Formula	Space group	Method	ΔEf [eV per atom]
Mn2ZnAs2	P-3m1	B3LYP	-0.4